In2Ga2BAs5 (space group #119), silicon on the boron site, 1 in 5 | GAM (remark: doubtful: it includes the strain energy of another functional's geometry) | substitution energy: -2.00 eV
YGa2Sb (space group #123), tin on the antimony site, 1 in 8 | r²SCAN+SOC (remark: doubtful: it includes the strain energy of another functional's geometry) | substitution energy: 0.12 eV
HgZn3Te4 (space group Pmn21), Bi substituting for Hg, 1 in 4 | vdW-DF3-opt2 (remark: doubtful: it includes the strain energy of another functional's geometry) | substitution energy: 1.19 eV
CdZn2S3 (space group #8), aluminum on the cadmium site (site 2 of 2), 1 in 6 | GGA-PBEsol | substitution energy: 0.17 eV
W3Mo5 (space group Im-3m), Fe substituting for Mo (next to 8 Mo), 1 in 20 | BEEF-vdW (remark: doubtful: it includes the strain energy of another functional's geometry) | substitution energy: 0.61 eV
double perovskite NaMgLaWO6 (space group #12), strontium on the sodium site, 1 in 4 | HSE (remark: doubtful: it includes the strain energy of another functional's geometry) | substitution energy: -0.88 eV
Pd5CdP (space group #123), selenium on the phosphorus site, 1 in 4 | GGA-PBEsol | substitution energy: 1.32 eV
TiTaSn4 (space group #140), vanadium on the tantalum site, 1 in 4 | r²SCAN | substitution energy: -0.04 eV
Y5ZrN6 (space group #12), boron on the nitrogen site (site 1 of 2), 1 in 18 | HSE | substitution energy: 4.57 eV
NiV2Se6 (space group #12), tin on the vanadium site, 1 in 6 | r²SCAN+D3(BJ) | substitution energy: 2.91 eV
orthorhombic barium titanate, arsenic on the oxygen site (next to 2 Ti), 1 in 24 | r²SCAN | substitution energy: 8.39 eV
Hf3Te2 (space group #139), bismuth on the hafnium site (13-fold site), 1 in 15 | HSE06+D3(BJ) | substitution energy: 1.71 eV
SiO2 (silica) (space group #36), hydrogen on the oxygen site (site 2 of 5), 1 in 16 | vdW-DF-C09 (remark: doubtful: it includes the strain energy of another functional's geometry) | substitution energy: 6.46 eV
SrMg9Ag2 (space group #191), lead on the silver site, 1 in 12 | BEEF-vdW (remark: doubtful: it includes the strain energy of another functional's geometry) | substitution energy: 0.38 eV
TaFeCo4 (space group #216), niobium on the tantalum site, 1 in 4 | HSE | substitution energy: 0.10 eV
V3C2 (space group #63), titanium on the vanadium site (4-fold site), 1 in 18 | PET-OMat-S (machine-learned potential) | substitution energy: -0.10 eV